crystal & space group & functional & result & experiment \\
\hline
cubic KSrHg2 & Fm-3m & r2SCAN meta-GGA & calculated band-gap energy 0.00 eV & - \\
K4OI2 & I4/mmm & r²SCAN+rVV10 & density 3.01 g/cc; cohesive energy 2.88 eV/atom & - \\
rhombohedral Na3PO4 & R3c & r²SCAN, of the electrons alone, at long wavelengths & refractive index (RI) 1.505; optical anisotropy Δn 0.001 & Na3PO4 (P-421c): refractive index 1.493 (at 589 nm, least principal value) \\
orthorhombic Sm2AlGe2 & Immm & r2SCAN meta-GGA & mean atomic volume 22.4 Å^3/atom & - \\